Within HSE, Cu4 O4 S1 Se3 Y4 (I4mm) is found to have an electron effective mass of 0.28 m_e.

Within SCAN, Bi1 Ge1 Sc1 Te4 (R3m) is found to have an electron effective mass of 0.29 m_e.

ordered Cd$_{0.25}$Zn$_{0.75}$Te (Pmm2) was studied in mTASK, where its electron effective mass equals 0.14 m_e.

Within r²SCAN, MgLaCuAsP (Cm) (remark: doubtful) is found to have an electron effective mass of 0.51 m_e.

N1 O3 Sc3 (P2$_1$/m) was studied in r²SCAN, where its electron effective mass equals 0.47 m_e.

ordered Sc$_{0.5}$In$_{0.5}$N (P3m1) was studied in r²SCAN, where its electron effective mass equals 0.22 m_e.

As1 Li2 S4 Tl1 (I$\bar{4}$2m) was studied in r²SCAN, where its electron effective mass equals 1.03 m_e.

Within rev-vdW-DF2, an ultrathin sheet of S8 Se2 Sn4 Ti1 (C2/m) (1-layer slab) (remark: doubtful: the gap is so narrow that the bands may be inverted) is found to have an electron effective mass of 0.98 m_e.

Within HSE, Al1 B7 Sb8 (Imm2) is found to have an electron effective mass of 0.23 m_e.

GaNbO4 (I41md) was studied in GGA-PBEsol, where its electron effective mass equals 1.02 m_e.

Ag2 Al2 S1 Se3 (C2) was studied in rVV10, where its electron effective mass equals 0.14 m_e.

Within LDA, Cs1 N4 Nb1 Rb1 V1 (F$\bar{4}$3m) is found to have an electron effective mass of 0.29 m_e.

Within rVV10, an ultrathin sheet of Mo2 S1 Se1 Te2 (Cm) (1-layer slab) is found to have an electron effective mass of 0.59 m_e.

Cl4 Cs2 O2 Os1 (I4/mmm) was studied in HSE, where its electron effective mass equals 5.24 m_e.

F8 Hf1 Sn2 (C2/m) was studied in HISS (remark: doubtful), where its electron effective mass equals 1.05 m_e.

Ba1 Mg1 O8 S1 Se1 (R3) was studied in GGA-PBEsol, where its electron effective mass equals 0.72 m_e.

Within HISS, Al1 As1 Ge1 Sr2 (P2$_1$/m) is found to have an electron effective mass of 0.41 m_e.

Al2 Ga1 P1 Sb2 (Cm) was studied in HSE, where its electron effective mass equals 0.25 m_e.

Within rev-vdW-DF2, Pb2CdI6 (P-31m) (remark: doubtful) is found to have an electron effective mass of 0.46 m_e.

F6 Li1 Na1 Te1 (P312) was studied in r²SCAN, where its electron effective mass equals 1.69 m_e.

F2 O3 Sr2 Ti1 (P4/nmm) was studied in HSE12s, where its electron effective mass equals 0.88 m_e.

ZrTi3Pd4In2Sb2 (C2) was studied in r²SCAN (remark: doubtful), where its electron effective mass equals 1.13 m_e.

Within LDA, As1 S3 Sc1 (P2$_1$/m) is found to have an electron effective mass of 0.60 m_e.

Within r²SCAN, magnesium orthogermanate (Pbam) is found to have an electron effective mass of 0.34 m_e.